Simulation summary

wurtzite GaN alloyed with La at 16.7% of the cation sites, (0001) layer biaxially strained by +1%, one quasi-random Ga40La8N48 structure, one polar domain | r2SCAN+rVV10 (remark: not checked against measurements) | piezoelectric constant e33 1.04 C/m² | piezoelectric constant e31 -0.45 C/m² | piezoelectric constant e15 -0.41 C/m² | piezoelectric constant e31,f of a clamped film -0.81 C/m²
wurtzite-type Al0.75Sc0.25N doped with calcium on 4.17% of the cation sites and oxygen on 4.17% of the anion sites, no applied stress, one SQS realization with cell contents Al34Sc12Ca2N46O2, uniformly poled (one domain) | r2SCAN+rVV10 (remark: not checked against measurements) | piezoelectric constant e33 2.23 C/m² | piezoelectric constant e31 -0.72 C/m² | piezoelectric constant e15 -0.30 C/m² | piezoelectric constant e31,f of a clamped film -1.91 C/m²
HfO2:(Mg,Ta) in the polar Pca2₁ phase, on 6.25% and 12.5% of cation sites respectively, no applied stress, random alloy modelled by one Hf26Ta4Mg2O64 SQS, single-domain, axis convention: 1 the longest axis, 3 parallel to P on the fluorite-referenced branch | HSE06 hybrid DFT (remark: not checked against measurements) | piezoelectric constant e33 -1.46 C/m² | piezoelectric constant e31 -2.56 C/m² | piezoelectric constant e32 -1.57 C/m² | piezoelectric constant e15 -0.40 C/m² | piezoelectric constant e24 0.49 C/m²
Hf0.5Zr0.5O2 (Pca2₁) doped with Te at 12.5% of the cation sublattice, no applied stress, random alloy modelled by one Hf14Zr14Te4O64 SQS, single-domain, axis convention: 1 the longest axis, 3 parallel to P on the fluorite-referenced branch | r2SCAN+rVV10 (remark: not checked against measurements; functionals disagree widely) | piezoelectric constant e33 -0.79 C/m²
calcium-doped Hf0.5Zr0.5O2 in the polar Pca2_1 phase, Ca on 3.12% of cation sites with compensating V_O on 1.56% of O sites, (001)-oriented film, ε = +2% (biaxial), one Zr16Hf15CaO63 special quasirandom structure, monodomain, x1 along the long cell axis, x3 along P referenced to fluorite | r2SCAN meta-GGA (remark: not checked against measurements) | piezoelectric constant e33 -1.96 C/m² | piezoelectric constant e31 -3.25 C/m² | piezoelectric constant e32 -2.05 C/m² | piezoelectric constant e15 -0.62 C/m² | piezoelectric constant e24 0.41 C/m²
wurtzite GaN alloyed with In at 8.33% of the cation sites, (0001) layer biaxially strained by 0%, one quasi-random Ga44In4N48 structure, one polar domain | DFT (PBEsol) (remark: not checked against measurements) | piezoelectric constant e33 0.79 C/m² | piezoelectric constant e31 -0.45 C/m² | piezoelectric constant e15 -0.30 C/m² | piezoelectric constant e31,f of a clamped film -0.65 C/m²
wurtzite AlN with Be on 8.33% of the cation sites and Zr on 8.33% of the cation sites, stress-free, one quasi-random Al40Be4Zr4N48 cell, single domain | DFT-LDA (remark: not checked against measurements) | piezoelectric constant e33 2.20 C/m² | piezoelectric constant e31 -0.73 C/m² | piezoelectric constant e15 -0.35 C/m² | piezoelectric constant e31,f of a clamped film -1.66 C/m²
magnesium-doped Hf0.5Zr0.5O2 in the polar Pca2_1 phase, Mg on 6.25% of cation sites with compensating V_O on 3.12% of O sites, no applied stress, random alloy modelled by one Hf15Zr15Mg2O62 SQS, single-domain, axis convention: 1 the longest axis, 3 parallel to P on the fluorite-referenced branch | DFT-LDA (remark: not checked against measurements) | piezoelectric constant e33 -0.85 C/m² | piezoelectric constant e31 -0.13 C/m² | piezoelectric constant e32 -1.03 C/m² | piezoelectric constant e15 0.11 C/m² | piezoelectric constant e24 0.83 C/m²